- SiW (P4/nmm, tetragonal): r²SCAN N(E) within ~0.2 eV of EF 0.217 states/eV per atom, mean Fermi speed 5.086 10⁵ m/s, Drude plasma energy ħω_p averaged over directions 3.384 eV, ħω_p,ab 3.386 eV, bare c-axis plasma frequency ωp,c 3.379 eV, orientationally averaged ρλ figure of merit 26.72 10⁻¹⁶ Ω m²
- Ga₂Au₂Y (I4/mmm, tetragonal): MS-B86bl N(E) within ~0.2 eV of EF 0.447 states/eV per atom
- AuTiCl₆ (P1̄, triclinic): LDA N(E) within ~0.2 eV of EF 0.546 states/eV per atom, maximum spin magnetic moment on a single atom 0.000 μB
- La₂PSe (P4/mmm, tetragonal), on the lattice of La2AsSe: r²SCAN N(E) within ~0.2 eV of EF 0.395 states/eV per atom, mean Fermi speed 6.607 10⁵ m/s, Drude plasma energy ħω_p averaged over directions 4.068 eV, ħω_p,ab 4.060 eV, bare c-axis plasma frequency ωp,c 4.083 eV, orientationally averaged ρλ figure of merit 20.86 10⁻¹⁶ Ω m²
- AlRe₂ (I4/mmm, tetragonal): MS0 N(E) within ~0.2 eV of EF 0.442 states/eV per atom, Drude plasma energy ħω_p averaged over directions 4.902 eV, ħω_p,ab 5.127 eV, bare c-axis plasma frequency ωp,c 4.419 eV, orientationally averaged ρλ figure of merit 11.86 10⁻¹⁶ Ω m², in-plane ρλ product 11.22 10⁻¹⁶ Ω m²
- BiCdCs (P4/nmm, tetragonal): BEEF-vdW N(E) within ~0.2 eV of EF 0.140 states/eV per atom
- WTa₂SiC₄ (P3m1, trigonal), +0.8% biaxial strain in the (0001) plane: GGA-PBEsol N(E) within ~0.2 eV of EF 0.495 states/eV per atom, ΔE vs. the undeformed cell 1.648 meV per atom, average in-plane normal stress (+ tensile, − compressive) 2.423 GPa
- Hf3TaN4 (P-6m2): r2SCAN+SOC N(E) within ~0.2 eV of EF 0.331 states/eV per atom
- LiO₈ (C2/m, monoclinic): BEEF-vdW N(E) within ~0.2 eV of EF 0.442 states/eV per atom
- RuCs₂ClBr₅ (I4mm, tetragonal): vdW-DF2 N(E) within ~0.2 eV of EF 0.740 states/eV per atom, DOS spin polarization near EF -99.97 %, maximum spin magnetic moment on a single atom 1.408 μB
- Ga₃NPSb (P3m1, trigonal), +2.25% shear strain between [0001] and [11-20]: GGA-PBEsol N(E) within ~0.2 eV of EF 0.180 states/eV per atom, ΔE vs. the undeformed cell 0.898 meV per atom, shear stress component 0.656 GPa
- GaAgPt₂ (I4/mmm, tetragonal): r²SCAN N(E) within ~0.2 eV of EF 0.249 states/eV per atom, mean Fermi speed 10.44 10⁵ m/s
- PdV₃Ti₂ (R3̄m, rhombohedral), on the lattice of Ti2V3Ni: r²SCAN N(E) within ~0.2 eV of EF 0.805 states/eV per atom
- SnCuHf (P6̄m2, hexagonal): GGA-PBEsol N(E) within ~0.2 eV of EF 0.385 states/eV per atom, GH 65.12 GPa, VRH-averaged elastic modulus E 166.5 GPa, C11 217.9 GPa, C12 101.4 GPa, C13 79.86 GPa
- 2H-VTe₂ (P6₃/mmc, hexagonal), on the lattice of MoTe2: LDA N(E) within ~0.2 eV of EF 0.791 states/eV per atom, DOS spin polarization near EF -0.66 %, maximum spin magnetic moment on a single atom 0.654 μB
- Rh2In2Sn (P-3m1), +1.5% biaxial strain in the (0001) plane: mBEEF N(E) within ~0.2 eV of EF 0.435 states/eV per atom, ΔE vs. the undeformed cell 8.075 meV per atom, average in-plane normal stress (+ tensile, − compressive) 3.950 GPa
- Au₂SrAs₂ (I4/mmm, tetragonal), on the lattice of SrPd2As2: BLYP N(E) within ~0.2 eV of EF 0.369 states/eV per atom
- Ga₂Rh₃V (P4/mmm, tetragonal): MS2 N(E) within ~0.2 eV of EF 0.463 states/eV per atom
- Pt3Cd (Pm-3m), -0.8% biaxial strain in the (001) plane: LDA N(E) within ~0.2 eV of EF 0.867 states/eV per atom, mean Fermi speed 4.530 10⁵ m/s, ΔE vs. the undeformed cell 1.201 meV per atom, average in-plane normal stress (+ tensile, − compressive) -1.695 GPa
- Ni5Al3 (Cmmm): LDA (VWN) N(E) within ~0.2 eV of EF 0.415 states/eV per atom
- Bi₂Te₅ (C2/m, monoclinic): optB86b-vdW N(E) within ~0.2 eV of EF 0.151 states/eV per atom
- AgPdNb₄ (Cmmm, orthorhombic): HSE N(E) within ~0.2 eV of EF 0.483 states/eV per atom
- Sn₂Sr (I4₁/amd, tetragonal): WC N(E) within ~0.2 eV of EF 0.472 states/eV per atom
- NbTi₃C₂N₂ (Pmm2, orthorhombic): rVV10 N(E) within ~0.2 eV of EF 0.660 states/eV per atom, DOS spin polarization near EF 17.23 %, maximum spin magnetic moment on a single atom 0.313 μB
- rock salt HfN, +2.4% uniaxial strain along [111], other dimensions held: LDA (VWN) N(E) within ~0.2 eV of EF 0.314 states/eV per atom, mean Fermi speed 10.49 10⁵ m/s
- Zn₂TiGe (P4/mmm, tetragonal): LDA (VWN) N(E) within ~0.2 eV of EF 0.349 states/eV per atom, mean Fermi speed 5.892 10⁵ m/s
- Ta (Pm-3n): r2SCAN+SOC N(E) within ~0.2 eV of EF 0.773 states/eV per atom
- Ga₂InNAs₂ (Imm2, orthorhombic), +3.38% shear strain between [100] and [001]: mBEEF N(E) within ~0.2 eV of EF 0.043 states/eV per atom
- AlCuZn₂ (Cmmm, orthorhombic): r²SCAN N(E) within ~0.2 eV of EF 0.265 states/eV per atom, mean Fermi speed 10.71 10⁵ m/s, Drude plasma energy ħω_p averaged over directions 8.627 eV, orientationally averaged ρλ figure of merit 8.307 10⁻¹⁶ Ω m²
- Nb₃Ta (P4/nmm, tetragonal): r²SCAN N(E) within ~0.2 eV of EF 1.390 states/eV per atom
- Al₅Mg (P6̄m2, hexagonal): HSE N(E) within ~0.2 eV of EF 0.338 states/eV per atom
- InIrCa₂N (P4/mmm, tetragonal): LDA N(E) within ~0.2 eV of EF 0.488 states/eV per atom